## BaCaGeS4 (space group P2_1/m), Cl_S center (site 1 of 3), 1 out of 16
r²SCAN results
net spin magnetisation per cell: 1 Bohr magnetons
maximum local spin moment: 0.219 Bohr magnetons

## tetragonal YLaBa<sub>8</sub>O<sub>10</sub> (space group P4, tetragonal)
SOGGA results
remark: doubtful: it includes the strain energy of another functional's geometry
formation energy referenced to the I4 phases of Ba<sub>4</sub>LaO<sub>5</sub> and Ba<sub>4</sub>YO<sub>5</sub>: -0.483 meV/atom

## MgCuO2 (space group Cmme), neutral V_Mg, 32-atom supercell, referenced to the pure elements
r²SCAN results
remark: doubtful
E<sub>f</sub>: 5.75 eV

## tetragonal Co<sub>5</sub>Rh<sub>4</sub> (110) surface (space group I4/mmm, tetragonal), thickness t = 10.8 Å
rev-vdW-DF2 results
electron work function: 5.17 eV

## rhombohedral Mo<sub>3</sub>Ta<sub>4</sub> (space group R3m, rhombohedral), substitutional Nb on the Mo site (next to 1 Mo and 7 Ta), 1/12 substitution
v2-sregTM results
D(E) averaged from about 0.4 eV below to about 0.4 eV above E<sub>F</sub>: 0.889 states/eV per atom

## monoclinic Mo<sub>2</sub>W<sub>3</sub>Ge<sub>2</sub>Si<sub>8</sub> (space group C2/m, monoclinic)
PBEsol results
remark: without LO-TO splitting
top zone-centre optical mode: 424 cm-1

## Cu6BiO8 (space group Fm-3m), neutral Bi interstitial, 30-atom cell
r²SCAN results
D(E) averaged from about 0.4 eV below to about 0.4 eV above E<sub>F</sub>: 0.657 states/eV per atom

## LiLa2O3H (space group Immm), (010) surface, 7.5 Å film
r²SCAN results
surface energy σ: 1.00 J/m^2

## RuB2 (space group Pmmn)
TM results
remark: doubtful: the average over energy may be far from the value at the Fermi level itself, and can even change the other way
D(E) averaged from about 0.4 eV below to about 0.4 eV above E<sub>F</sub>: 0.256 states/eV per atom

## NaGaTe2 (space group I-42d), Si_Ga center, 1 out of 8
PBEsol+D3(BJ) results
remark: doubtful: the moment doesn't fit the electron count, so bands are partly filled on this k-mesh
net spin magnetisation per cell: 0.519 Bohr magnetons
maximum local spin moment: 0.102 Bohr magnetons

## orthorhombic HgAg<sub>2</sub>SI<sub>2</sub> (space group Cmc2<sub>1</sub>, orthorhombic)
LDA results
remark: doubtful: it includes the strain energy of another functional's geometry
formation energy: -0.32 eV per atom

## tetragonal Rh<sub>2</sub>LaSi<sub>2</sub>N (100) surface (space group I4/mmm, tetragonal), thickness t = 6.0 Å
r²SCAN results
mean nearest-neighbour (NN) spacing: 2.082 angstrom
vertical distance between the film's topmost and bottommost nuclei: 4.140 angstrom
minimum interatomic distance: 1.721 angstrom

## orthorhombic ordered Mg<sub>0.25</sub>Cd<sub>0.75</sub>Te (space group Amm2, orthorhombic), substitutional Bi on the Te site (next to 2 Cd and 2 Mg), 1/16 substitution
r2SCAN+SOC results
remark: doubtful: it includes the strain energy of another functional's geometry
substitution energy E<sub>sub</sub>: 2.34 eV

## orthorhombic AlCdZn<sub>2</sub>Pt<sub>4</sub> (space group Amm2, orthorhombic)
r2SCAN+SOC results
remark: doubtful
D(E) averaged from about 0.4 eV below to about 0.4 eV above E<sub>F</sub>: 0.228 states/eV per atom

## tetragonal ordered In<sub>0.75</sub>Ga<sub>0.25</sub>P (space group I-42m, tetragonal), neutral Cu interstitial, 32-atom simulation cell, with respect to the elemental phases
SevenNet-0 (machine-learned potential) results
E<sub>f</sub>: 0.87 eV

## orthorhombic ZnBaCl<sub>4</sub> (space group Pbcn, orthorhombic), neutral Ba-site vacancy, 24-atom supercell
r²SCAN results
computed widest band gap in the vicinity of the Fermi level: 5.144 eV
computed E<sub>LUMO</sub> − E<sub>HOMO</sub>: 0.000 eV

## tetragonal InHf<sub>5</sub> (space group P4/mmm, tetragonal), substitutional Ti on the Hf site (site 3 of 3), 1/20 substitution
r²SCAN results
a-axis lattice constant: 3.126 angstrom
length of lattice vector c: 13.53 angstrom
mean dopant-site bond length (CN = 12): 3.116 angstrom
volume change per atom: -1.065 %

## Al5As3Sb2 (space group R3m)
PBEsol results
reciprocal of the direction-averaged inverse hole effective mass: 0.217 m0

## hexagonal Hf<sub>5</sub>Ge<sub>3</sub> (space group P6<sub>3</sub>/mcm, hexagonal), substitutional Au on the Hf site (15-fold site), 1/20 substitution
optB88-vdW results
D(E) averaged from about 0.4 eV below to about 0.4 eV above E<sub>F</sub>: 0.505 states/eV per atom

## rhombohedral VCr<sub>3</sub>MgS<sub>8</sub> (space group R3m, rhombohedral), substitutional Ti on the Cr site, 1/6 substitution
PBEsol+DMFT results
largest persistent d-electron local moment in the paramagnet: 3.055 Bohr magnetons
largest instantaneous d-shell magnetic moment: 3.289 Bohr magnetons

## monoclinic WMo<sub>2</sub>BaSe<sub>3</sub> (space group P2<sub>1</sub>/m, monoclinic)
PET-MAD-S 1.6 (machine-learned potential) results
formation energy: -0.92 eV per atom

## tetragonal ordered Sr<sub>0.5</sub>Ca<sub>1.5</sub>Zn (space group P4mm, tetragonal), substitutional Al on the Zn site (next to 4 Ca and 4 Sr), 1/8 substitution
HSE06 results
D(E) averaged from about 0.4 eV below to about 0.4 eV above E<sub>F</sub>: 0.675 states/eV per atom

## Hf3Zr2S8Te2 (space group Cm), sheet, 1 layer
r2SCAN+D3(BJ) results
cleavage energy E<sub>cl</sub>: 0.30 J/m^2

## orthorhombic Ga<sub>2</sub>CuAu<sub>4</sub> (space group Pbam, orthorhombic)
SevenNet-l3i5 (machine-learned potential) results
min. optical phonon freq. at Γ (imag. as negative): 17.58 cm-1

## tetragonal Al<sub>2</sub>VTi (space group P4/mmm, tetragonal)
PBEsol results
D(E) averaged from about 0.4 eV below to about 0.4 eV above E<sub>F</sub>: 0.784 states/eV per atom

## orthorhombic Ir<sub>2</sub>Mo (space group Pnma, orthorhombic), substitutional Pt on the Ir site (site 2 of 2), 1/16 substitution
vdW-DF2 results
D(E) averaged from about 0.4 eV below to about 0.4 eV above E<sub>F</sub>: 0.605 states/eV per atom

## D022 Al<sub>3</sub>Ta, substitutional Au on the Ta site, 1/9 substitution
r²SCAN results
substitution energy E<sub>sub</sub>: 1.82 eV

## Rb5Cl4I (space group I4/mmm), (110) surface, 10.1 Å film
r²SCAN results
electron affinity: 1.00 eV

## ScAlGe (space group P4/nmm), (100) surface, 7.7 Å film
HSE06 results
computed band gap: 0.00 eV

## orthorhombic GaCu<sub>2</sub>AgS<sub>4</sub> (010) surface (space group Pmn2<sub>1</sub>, orthorhombic), thickness t = 12.7 Å
HSE06 results
D(E) averaged from about 0.2 eV below to about 0.2 eV above E<sub>F</sub>: 0.453 states/eV per atom

## triclinic KGeTe<sub>3</sub> (001) surface (space group P-1, triclinic), thickness t = 19.6 Å
HSE06 results
E<sub>vac</sub> − E<sub>VBM</sub>: 3.77 eV

## Ag4Cu3 (space group I4mm), (100) surface, 4.2 Å film
HSE06 results
D(E) averaged from about 0.2 eV below to about 0.2 eV above E<sub>F</sub>: 0.246 states/eV per atom